Simulation summary

amorphous 1:3:6 indium-gallium-zinc oxide, Zn atom (bonded to 4 O at 1.98 to 2.01 Å), pristine structure from quench run 6 | HSE06 on r2SCAN geometries (remark: such values missed their lab check; a learned potential made the glass) | ⁶⁷Zn quadrupole coupling C_Q (eQV_zz/h): 34.9 MHz
a-GaZnO (Ga:Zn = 1:5), Zn atom (bonded to 4 O; 3.33 Å from the defect) at an O vacancy holding two H (charge +2; as one H on metal and a hydroxyl; the missing O was bonded to 2 Ga and 1 Zn; nearest metals Ga at 1.7 Å, Zn at 2.0 Å, Ga at 2.9 Å, Zn at 3.0 Å and Ga at 3.3 Å) | DFT-r2SCAN (remark: such values missed their lab check; a learned potential made the glass; the sign means little, as η is near 1) | ⁶⁷Zn quadrupole coupling C_Q (eQV_zz/h): -18.9 MHz | electric-field-gradient (EFG) asymmetry η: 0.94
a-InZnO (In:Zn = 1:3), Zn atom (bonded to 4 O and 1 H; to 4 O without the defect; 2.02 Å from the defect) at interstitial H (charge -1; as H on metal; nearest metals Zn at 1.6 Å, Zn at 1.7 Å, Zn at 2.0 Å, Zn at 2.6 Å and Zn at 3.4 Å) | DFT-r2SCAN (remark: such values missed their lab check; a learned potential made the glass; usually not the lowest form at this charge) | ⁶⁷Zn quadrupole coupling C_Q (eQV_zz/h): 15.4 MHz | electric-field-gradient (EFG) asymmetry η: 0.13
amorphous 1:1:4 indium-gallium-zinc oxide, Zn atom (bonded to 4 O; 3.30 Å from the defect) at an O vacancy with one H 2.9 Å away (charge -1; as H on metal; the missing O was bonded to 4 Zn; the metals nearest to the vacant site are Zn at 1.1 Å, Zn at 1.6 Å, Zn at 2.2 Å, Zn at 3.2 Å and Zn at 3.3 Å) | LAK on r2SCAN geometries (remark: such values missed their lab check; a learned potential made the glass; metals trap two of the electrons, and in HSE06 such forms are almost never as stable as charge +1; includes a lasting rearrangement of the glass) | ⁶⁷Zn quadrupole coupling C_Q (eQV_zz/h): -12.4 MHz
amorphous 1:4:1 indium-gallium-zinc oxide, Zn atom (bonded to 4 O; 2.86 Å from the defect) at an O vacancy holding two H (charge +2; as one H on metal and a hydroxyl; the missing O was bonded to 3 Ga; nearest metals Ga at 1.5 Å, Zn at 2.9 Å, Ga at 3.0 Å, Ga at 3.0 Å and Ga at 3.0 Å) | LAK on r2SCAN geometries (remark: such values missed their lab check; a learned potential made the glass; includes a lasting rearrangement of the glass) | ⁶⁷Zn quadrupole coupling C_Q (eQV_zz/h): 8.9 MHz
a-GaZnO (Ga:Zn = 1:1), Zn atom (bonded to 4 O; 2.87 Å from the defect) at interstitial H (charge -1; as a hydroxyl; nearest metals Zn at 2.3 Å, Zn at 2.5 Å, Zn at 2.6 Å, Zn at 2.6 Å and Ga at 2.8 Å) | DFT-r2SCAN (remark: such values missed their lab check; a learned potential made the glass; metals trap two of the electrons) | ⁶⁷Zn quadrupole coupling C_Q (eQV_zz/h): 9.9 MHz | electric-field-gradient (EFG) asymmetry η: 0.74
amorphous Ga-Zn oxide (Ga:Zn = 2:1), Zn atom (bonded to 5 O at 1.99 to 2.20 Å), defect-free, quenched sample 5 | DFT-r2SCAN (remark: such values missed their lab check; a learned potential made the glass) | ⁶⁷Zn quadrupole coupling C_Q (eQV_zz/h): -11.3 MHz | electric-field-gradient (EFG) asymmetry η: 0.59
amorphous 1:1:2 indium-gallium-zinc oxide, Zn atom (bonded to 4 O; 3.44 Å from the defect) at an O vacancy (charge 0; the missing O was bonded to 2 Ga and 1 Zn; nearest metals Zn at 1.5 Å, Ga at 1.8 Å, Ga at 2.1 Å, Zn at 3.1 Å and Zn at 3.3 Å) | DFT-r2SCAN (remark: such values missed their lab check; a learned potential made the glass; includes a lasting rearrangement of the glass) | ⁶⁷Zn quadrupole coupling C_Q (eQV_zz/h): -11.3 MHz | electric-field-gradient (EFG) asymmetry η: 0.71
amorphous 3:1:1 indium-gallium-zinc oxide, Zn atom (neighbours O at 1.89, 1.94, 1.96 and 2.06 Å; nearest metal In at 2.97 Å; 2.29 Å from the defect) at interstitial H (charge +1; as a hydroxyl; nearest metals Zn at 2.3 Å, Zn at 2.5 Å, In at 2.6 Å, In at 2.8 Å and In at 2.8 Å) | HSE06 on r2SCAN geometries (remark: such values missed their lab check; a learned potential made the glass; includes a lasting rearrangement of the glass) | ⁶⁷Zn quadrupole coupling C_Q (eQV_zz/h): 32.6 MHz | electric-field-gradient (EFG) asymmetry η: 0.64
a-InZnO (In:Zn = 2:1), Zn atom (bonded to 4 O at 1.93 to 2.03 Å) (the lower in coupling of 2 such), pristine structure from quench run 4 | HSE06 on r2SCAN geometries (remark: such values missed their lab check; a learned potential made the glass) | ⁶⁷Zn quadrupole coupling C_Q (eQV_zz/h): -16.2 MHz
amorphous In-Ga-Zn oxide (In:Ga:Zn = 2:1:2), Zn atom (bonded to 5 O at 1.91 to 2.22 Å), defect-free, quenched sample 6 | DFT-r2SCAN (remark: such values missed their lab check; a learned potential made the glass) | ⁶⁷Zn quadrupole coupling C_Q (eQV_zz/h): 28.5 MHz | electric-field-gradient (EFG) asymmetry η: 0.78
a-GaZnO (Ga:Zn = 1:2), Zn atom (bonded to 4 O; 2.36 Å from the defect) at interstitial H (charge +1; as a hydroxyl; nearest metals Zn at 2.4 Å, Zn at 2.4 Å, Zn at 2.4 Å, Ga at 2.6 Å and Zn at 2.8 Å) | DFT-r2SCAN (remark: such values missed their lab check; a learned potential made the glass; includes a lasting rearrangement of the glass) | ⁶⁷Zn quadrupole coupling C_Q (eQV_zz/h): 32.8 MHz | electric-field-gradient (EFG) asymmetry η: 0.17
a-InZnO (In:Zn = 1:2), Zn atom (neighbours O at 1.96, 1.98, 2.12 and 2.23 Å; H at 1.81 Å; nearest metal Zn at 2.68 Å; 1.81 Å from the defect) at an O vacancy with one H 4.2 Å away (charge -1; as H on metal; the missing O was bonded to 2 In and 2 Zn; the metals nearest to the vacant site are In at 1.6 Å, Zn at 2.0 Å, Zn at 2.5 Å, In at 3.1 Å and Zn at 3.3 Å) | LAK on r2SCAN geometries (remark: such values missed their lab check; a learned potential made the glass; it may ionize in a larger cell; metals trap two of the electrons, and in HSE06 such forms are almost never as stable as charge +1) | ⁶⁷Zn quadrupole coupling C_Q (eQV_zz/h): -17.9 MHz | electric-field-gradient (EFG) asymmetry η: 0.43
amorphous In-Ga-Zn oxide (In:Ga:Zn = 1:2:1), Zn atom (bonded to 3 O and 1 H; to 4 O without the defect; 2.21 Å from the defect) at interstitial H (charge -1; as H on metal; nearest metals Ga at 1.6 Å, Zn at 2.2 Å, Zn at 2.6 Å, Ga at 3.1 Å and Ga at 3.2 Å) | HSE06 on r2SCAN geometries (remark: such values missed their lab check; a learned potential made the glass; usually not the lowest form at this charge; includes a lasting rearrangement of the glass) | ⁶⁷Zn quadrupole coupling C_Q (eQV_zz/h): 38.4 MHz
amorphous 2:1:3 indium-gallium-zinc oxide, Zn atom (bonded to 4 O; 3.72 Å from the defect) at an O vacancy holding two H (charge +2; as one H on metal and a hydroxyl; the missing O was bonded to 2 In and 2 Zn; nearest metals In at 2.1 Å, In at 2.2 Å, Zn at 2.6 Å, Zn at 3.1 Å and Zn at 3.2 Å) | DFT-r2SCAN (remark: such values missed their lab check; a learned potential made the glass) | ⁶⁷Zn quadrupole coupling C_Q (eQV_zz/h): -15.4 MHz | electric-field-gradient (EFG) asymmetry η: 0.69
amorphous InGaZnO$_{4}$, Zn atom (bonded to 3 O and 1 H; to 4 O without the defect; 1.72 Å from the defect) at interstitial H (charge -1; as H on metal; nearest metals Ga at 1.7 Å, Zn at 1.7 Å, Zn at 2.7 Å, Ga at 3.3 Å and Ga at 3.3 Å) | HSE06 on r2SCAN geometries (remark: such values missed their lab check; a learned potential made the glass; usually not the lowest form at this charge; includes a lasting rearrangement of the glass; the sign means little, as η is near 1) | ⁶⁷Zn quadrupole coupling C_Q (eQV_zz/h): -17.7 MHz